DFT results

| formula | space group | case | method | remark | result |
|---|---|---|---|---|---|
| gaseous IrO(hfac)(CO) | - | hfac: hexafluoroacetylacetonate | ωB97X-D3(BJ) | - | μ 1.92 D |
| atomic H adsorbate on the Si termination of TaSi2(10-12) after preadsorption of I to an areal density of 6.5 atoms/nm² | - | lateral cell area: 1.53 nm² | r2SCAN+rVV10//rev-vdW-DF2 | the same calculation in rev-vdW-DF2 missed its lab check on clean surfaces; the surface itself rearranges; the search may have missed a lower arrangement of the layer | formation energy relative to H2(g) -0.02 eV; adsorption energy difference from the bare surface (positive if weaker) 0.44 eV |
| the (22-45) twin boundary in WC-type TaN | - | - | LDA + Landauer transport | the same calculation in r2SCAN missed its lab check on pure metals' clean boundaries; a lower structure may exist; sensitive to the cell, as the crystal has few channels; its magnetic state is unsure | AR_↑ 119 fΩ m²; spin-down specific resistance 119 fΩ m² |
| clean (100) surface of MgO | - | C atom (bonded to 3 H and C; one of 4 alike) of intact adsorbed Hf(NEtMe)4, 0.71 nm⁻² coverage | HSE06 ΔSCF on r2SCAN+rVV10 geometries | its lab check passed, but had no case like this | binding energy Eb of the carbon 1s level with respect to the vacuum level of the surface without adsorbates (calibrated to one measured line) 289.28 eV |
| reaction 1/2 [ScCl3]2(g) + 5/4 Si2H6(g) → ScSi(s) + 3/2 SiCl2(g) + 15/4 H2(g) | - | - | RPBE//rev-vdW-DF2 | this method missed its lab check, putting depositions too far uphill | ΔE_rxn (electronic) 3.29 eV; Gibbs free energy change at 200 °C for gaseous reactants and products each at 1 bar 1.20 eV; Gibbs free energy change at 300 °C for gaseous reactants and products each at 1 bar 0.81 eV; Gibbs free energy change at 400 °C for gaseous reactants and products each at 1 bar 0.42 eV |
| a-Al2O3/a-SiO2 stack | - | Al atom (bonded to 1 H at 1.68 Å and 4 O at 1.78 to 1.96 Å; bonded to the added H; 1.6 Å into the amorphous Al2O3 from the interface) at interstitial H (charge -1; 2.2 Å into the amorphous Al2O3 from the interface) in a stack | PBEsol ΔSCF on HSE06 geometries | atoms' shifts narrowly missed their lab check; one small model of the interface; includes a wider rearrangement of the stack; the frozen core made Al's shifts 12% off in test molecules | Al 2p XPS peak shift toward higher binding energy from the average position inside the amorphous Al2O3 before the defect is introduced -0.20 eV; Al 2p core-level shift in the initial-state approximation, relative to the average for atoms inside the amorphous Al2O3 in the absence of the defect -0.03 eV; final-state term in ΔEB(Al 2p), taking the interior mean of the defect-free amorphous Al2O3 as zero -0.17 eV |
| Si–Si bond cleavage in the SiGe cluster model Si(OH)3-Si(GeH3)3 by HF2⁻ in aqueous solution | - | microsolvated by 3 extra waters, 1 mol/L etchant, associative route | ωB97M-V/C-PCM//B3LYP-D4 | this method missed its lab check; the change with temperature is unreliable | log10 of the Eyring rate constant per bond (s⁻¹) at 80 °C and 1 M etchant 3.5 |
| unmodified α-Al2O3(0001) surface | - | reaction AlCl3(PEt3)* + PEt3(g) → AlCl3(PEt3)2* at a top Al atom (originally bonded to 3 O), A = 1.37 nm² per surface cell | HSE06-D3(BJ)//r2SCAN+rVV10 | not checked against measurements; a state may be metastable; crowded by its periodic images | ligand uptake energy (negative = exothermic) -0.82 eV |
| F occupying the oxygen site in underdense a-InGaZnO4 (ρ = 5.53 g cm⁻³) | - | averaged over sites | HSE06 (relaxed in HSE06) | a learned potential made the glass; not checked against measurements; some of the neutral vacancies are shallow in r2SCAN, and may ionise in a larger cell | Fermi level, counted upwards from the conduction band minimum, at which the ion takes two electrons and parts into a neutral O vacancy and a distant ion (charge +1) 0.34 eV |
| α-cristobalite SiO2(101) with 4.9 single silanols per nm² | - | surface O atom (bonded to H and Si, and to Ru of the adsorbate; level with the adsorbate-free surface's top heavy atom) beside the adsorbed product of the step O-Ru(C5H5)* + HCOOH → O-Ru(O2CH)* + CpH (earlier: RuCp2 binds at O-H and loses Cp as CpH), coverage 0.61 per nm² | PBEsol ΔSCF on r2SCAN+rVV10 geometries | its lab check passed, but had no case like this; the product may have lower forms | binding energy Eb of the oxygen 1s level with respect to the vacuum level of the surface without adsorbates (calibrated to one measured line) 539.89 eV; O 1s CLS relative to the substrate component 1.95 eV |
| clean rutile TiO2(110) slab | - | ordered monolayer of the carboxylic acid C13H10O2 (R-COOH → RCOO* + H*, R = biphenyl-4-yl, H* on a surface anion), areal density 5.23 nm⁻², 2-molecule supercell | rev-vdW-DF2 | this kind of calculation missed its lab check; sensitive to the slab's thickness; such changes were mostly too negative; not every molecule is bonded to the surface; protons moved, so the layer isn't quite the equation's product | work function change upon coating (vacuum level shift, no band bending) -2.50 eV |
| amorphous In-Zn oxide (In:Zn = 1:5) | - | O atom (neighbours Zn at 1.91 Å (which has 4 O), Zn at 1.98 Å (5 O), Zn at 2.05 Å (5 O), In at 2.21 Å (6 O); 3.62 Å from the defect) at an O vacancy holding two H (charge 0; as two H on metals; the missing O was bonded to 2 In and 2 Zn; nearest metals Zn at 1.9 Å, In at 2.2 Å, In at 2.5 Å, Zn at 2.7 Å and Zn at 3.6 Å) | r2SCAN meta-GGA | such values missed their lab check; a learned potential made the glass | ¹⁷O quadrupole coupling constant (C_Q) -2.65 MHz; quadrupolar asymmetry parameter ηQ 0.48 |
| α-Ga2O3 (R-3c) with a 2.08% H fraction on the O sublattice (1.3×10²¹ cm⁻³) | - | neutral dopants arranged periodically, fixed undoped r2SCAN cell, without spin-orbit interaction | LAK on r2SCAN geometries | the same calculation in HSE06 missed its lab check; the Fermi level is uncertain | EF − EV 4.901 eV |
| hydroxylated hexagonal La2O3(0001), with 10.0 OH per nm² | - | band of the bend of OH bonded to three La (the lower in wavenumber of 2 such; one mode per cell) at the reacting site before the step O-H* + SiMe3(NMe2) → O-SiMe3* + HNMe2, 1.2 nm² cell | DFT (PBEsol) | not checked against measurements; one of several forms of this termination; rough, from few k-points | sum of the two in-plane components of the infrared intensity per cell 110 km/mol |
| homogeneous gas reaction WOF4 + HBr → W(OH)BrF4 (addition route) | - | - | ωB97X-D3(BJ) | - | Hirshfeld charge q_W in reactant 1 1.01 e; reacting H-Br bond distance in reactant 2 1.42 Å; H-Br Mayer BO (reacting bond, reactant 2) 0.99 |
| HfZrO4 | Pc | Rh substituting for Hf, spin magnetic moments of 2 and 1 μB in charge states +1 and 0, respectively | HSE06 hybrid DFT | such values missed their lab check | luminescence band width at 0 K for capture of an electron by the defect with charge +1 0.49 eV |